polar orthorhombic (Pca21) ZrO2 with Be on 3.12% of the cation sites and compensating vacancies on 1.56% of the O sites, (001) film at 0% biaxial strain, one quasi-random Zr31BeO63 cell, single domain, axis 1 the long one and 3 along the polarization as counted from fluorite | r²SCAN (remark: not checked against measurements) | piezoelectric tensor component e<sub>33</sub> -2.23 C/m2 | piezoelectric tensor component e<sub>31</sub> -1.72 C/m2 | piezoelectric tensor component e<sub>32</sub> -2.33 C/m2 | piezoelectric tensor component e<sub>15</sub> 0.10 C/m2 | piezoelectric tensor component e<sub>24</sub> 0.77 C/m2
HfO<sub>2</sub> (polar orthorhombic Pca2₁) doped with B on 6.25% of the cation sublattice and charge-balanced by vacancies on 1.56% of O sites, zero external stress, one Hf<sub>30</sub>B<sub>2</sub>O<sub>63</sub> SQS supercell, one domain, index 1 for the long axis and 3 for the polar axis, pointing along P relative to fluorite | r2SCAN+rVV10 (remark: not checked against measurements) | piezoelectric tensor component e<sub>33</sub> -1.29 C/m2 | piezoelectric tensor component e<sub>31</sub> -1.29 C/m2 | piezoelectric tensor component e<sub>32</sub> -1.33 C/m2 | piezoelectric tensor component e<sub>15</sub> -0.04 C/m2 | piezoelectric tensor component e<sub>24</sub> 0.55 C/m2
wurtzite AlN with Mg on 8.33% of the cation sites and Hf on 8.33% of the cation sites, stress-free, one quasi-random Al40Mg4Hf4N48 cell, single domain | r²SCAN (remark: not checked against measurements) | piezoelectric tensor component e<sub>33</sub> 1.85 C/m2 | piezoelectric tensor component e<sub>31</sub> -0.64 C/m2 | piezoelectric tensor component e<sub>15</sub> -0.29 C/m2 | clamped-film piezoelectric coefficient e<sub>31</sub>,f -1.33 C/m2
polar orthorhombic (Pca21) Hf0.5Zr0.5O2 with Al on 6.25% of the cation sites and compensating vacancies on 1.56% of the O sites, (001) film at -2% biaxial strain, one quasi-random Hf15Zr15Al2O63 cell, single domain, axis 1 the long one and 3 along the polarization as counted from fluorite | LDA (remark: not checked against measurements) | piezoelectric tensor component e<sub>33</sub> -0.59 C/m2 | piezoelectric tensor component e<sub>31</sub> -0.17 C/m2 | piezoelectric tensor component e<sub>32</sub> -1.35 C/m2 | piezoelectric tensor component e<sub>15</sub> 0.09 C/m2 | piezoelectric tensor component e<sub>24</sub> 1.09 C/m2
Hf<sub>0.5</sub>Zr<sub>0.5</sub>O<sub>2</sub> (polar orthorhombic Pca2₁) doped with Lu on 6.25% of the cation sublattice and charge-balanced by vacancies on 1.56% of O sites, one Hf<sub>15</sub>Zr<sub>15</sub>Lu<sub>2</sub>O<sub>63</sub> quasi-random supercell as a single-domain (001) film, equibiaxial strain of 0%, Voigt axes set with 1 on the long axis and 3 on the polarization vector counted from the fluorite structure | r²SCAN (remark: not checked against measurements) | piezoelectric tensor component e<sub>33</sub> -1.18 C/m2 | piezoelectric tensor component e<sub>31</sub> -1.50 C/m2 | piezoelectric tensor component e<sub>32</sub> -1.48 C/m2 | piezoelectric tensor component e<sub>15</sub> -0.23 C/m2 | piezoelectric tensor component e<sub>24</sub> 0.65 C/m2
wurtzite AlN with 4.17% of the anions replaced by As, unstrained single-domain Al<sub>48</sub>N<sub>46</sub>As<sub>2</sub> supercell | r²SCAN (remark: not checked against measurements) | piezoelectric tensor component e<sub>33</sub> 1.38 C/m2 | piezoelectric tensor component e<sub>31</sub> -0.49 C/m2 | piezoelectric tensor component e<sub>15</sub> -0.28 C/m2 | clamped-film piezoelectric coefficient e<sub>31</sub>,f -0.85 C/m2
wurtzite AlN with 8.33% of the anions replaced by As, unstrained single-domain Al<sub>48</sub>N<sub>44</sub>As<sub>4</sub> supercell | GGA-PBEsol (remark: not checked against measurements) | piezoelectric tensor component e<sub>33</sub> 1.44 C/m2 | piezoelectric tensor component e<sub>31</sub> -0.48 C/m2 | piezoelectric tensor component e<sub>15</sub> -0.32 C/m2 | clamped-film piezoelectric coefficient e<sub>31</sub>,f -0.87 C/m2
wurtzite ZnO with Cd on 25% of the cation sites, (0001) film at +2% biaxial strain, one quasi-random Zn36Cd12O48 cell, single domain | GGA-PBEsol (remark: not checked against measurements; the gap is narrow, which makes responses unsure) | piezoelectric tensor component e<sub>33</sub> 1.68 C/m2 | piezoelectric tensor component e<sub>31</sub> -0.49 C/m2 | piezoelectric tensor component e<sub>15</sub> -0.43 C/m2 | clamped-film piezoelectric coefficient e<sub>31</sub>,f -1.60 C/m2
wurtzite GaN with Er on 33.3% of the cation sites, stress-free, one quasi-random Ga32Er16N48 cell, single domain | LDA (remark: not checked against measurements) | piezoelectric tensor component e<sub>33</sub> 1.87 C/m2 | piezoelectric tensor component e<sub>31</sub> -0.64 C/m2 | piezoelectric tensor component e<sub>15</sub> -0.33 C/m2 | clamped-film piezoelectric coefficient e<sub>31</sub>,f -1.70 C/m2
wurtzite-structure ZnO with 50% of its cation sites occupied by Mg, film orientation (0001), 0% biaxial strain, single quasi-random Zn<sub>24</sub>Mg<sub>24</sub>O<sub>48</sub> supercell, mono-domain | LDA (remark: not checked against measurements) | piezoelectric tensor component e<sub>33</sub> 1.56 C/m2 | piezoelectric tensor component e<sub>31</sub> -0.68 C/m2 | piezoelectric tensor component e<sub>15</sub> -0.48 C/m2 | clamped-film piezoelectric coefficient e<sub>31</sub>,f -1.60 C/m2
polar orthorhombic (space group No. 29) HfO<sub>2</sub> co-substituted with La (3.12% of cation sites) and Sc (3.12% of cation sites) plus compensating O-site vacancies (1.56% of O sites), zero external stress, one Hf<sub>30</sub>LaScO<sub>63</sub> SQS supercell, one domain, index 1 for the long axis and 3 for the polar axis, pointing along P relative to fluorite | HSE (remark: not checked against measurements) | piezoelectric tensor component e<sub>33</sub> -1.32 C/m2 | piezoelectric tensor component e<sub>31</sub> -1.77 C/m2 | piezoelectric tensor component e<sub>32</sub> -1.53 C/m2 | piezoelectric tensor component e<sub>15</sub> -0.32 C/m2 | piezoelectric tensor component e<sub>24</sub> 0.46 C/m2
polar orthorhombic (Pca21) Hf0.5Zr0.5O2 with Y on 6.25% of the cation sites and compensating vacancies on 1.56% of the O sites, (111) film at -2% biaxial strain, one quasi-random Hf15Zr15Y2O63 cell, single domain, axis 1 the long one and 3 along the polarization as counted from fluorite | LDA (remark: not checked against measurements) | piezoelectric tensor component e<sub>33</sub> -2.03 C/m2 | piezoelectric tensor component e<sub>31</sub> -0.50 C/m2 | piezoelectric tensor component e<sub>32</sub> -1.64 C/m2 | piezoelectric tensor component e<sub>15</sub> 0.00 C/m2 | piezoelectric tensor component e<sub>24</sub> 0.82 C/m2
wurtzite GaN with 16.7% Zn and 16.7% Zr on the cation sublattice, film orientation (0001), -2% biaxial strain, single quasi-random Ga<sub>32</sub>Zn<sub>8</sub>Zr<sub>8</sub>N<sub>48</sub> supercell, mono-domain | GGA-PBEsol (remark: not checked against measurements) | piezoelectric tensor component e<sub>33</sub> 1.17 C/m2 | piezoelectric tensor component e<sub>31</sub> -0.66 C/m2 | piezoelectric tensor component e<sub>15</sub> -0.40 C/m2 | clamped-film piezoelectric coefficient e<sub>31</sub>,f -1.13 C/m2
wurtzite Al<sub>0.75</sub>Sc<sub>0.25</sub>N with 2.08% Zn and 2.08% Zr on the cation sublattice, fully relaxed, single Al<sub>34</sub>Sc<sub>12</sub>ZrZnN<sub>48</sub> SQS, single domain | LDA (remark: not checked against measurements) | piezoelectric tensor component e<sub>33</sub> 2.48 C/m2 | piezoelectric tensor component e<sub>31</sub> -0.77 C/m2 | piezoelectric tensor component e<sub>15</sub> -0.31 C/m2 | clamped-film piezoelectric coefficient e<sub>31</sub>,f -2.27 C/m2
HfO<sub>2</sub> (polar orthorhombic Pca2₁) doped with Mg on 3.12% of the cation sublattice and charge-balanced by vacancies on 1.56% of O sites, zero external stress, one Hf<sub>31</sub>MgO<sub>63</sub> SQS supercell, one domain, index 1 for the long axis and 3 for the polar axis, pointing along P relative to fluorite | HSE (remark: not checked against measurements) | piezoelectric tensor component e<sub>33</sub> -1.18 C/m2 | piezoelectric tensor component e<sub>31</sub> -1.76 C/m2 | piezoelectric tensor component e<sub>32</sub> -1.38 C/m2 | piezoelectric tensor component e<sub>15</sub> -0.31 C/m2 | piezoelectric tensor component e<sub>24</sub> 0.51 C/m2
ZrO<sub>2</sub> (polar orthorhombic Pca2₁) doped with Ba on 9.38% of the cation sublattice and charge-balanced by vacancies on 4.69% of O sites, zero external stress, one Zr<sub>29</sub>Ba<sub>3</sub>O<sub>61</sub> SQS supercell, one domain, index 1 for the long axis and 3 for the polar axis, pointing along P relative to fluorite | LDA (remark: not checked against measurements; the polar phase is strongly distorted) | piezoelectric tensor component e<sub>33</sub> -0.99 C/m2 | piezoelectric tensor component e<sub>31</sub> 0.63 C/m2 | piezoelectric tensor component e<sub>32</sub> -1.05 C/m2 | piezoelectric tensor component e<sub>15</sub> 0.39 C/m2 | piezoelectric tensor component e<sub>24</sub> 0.38 C/m2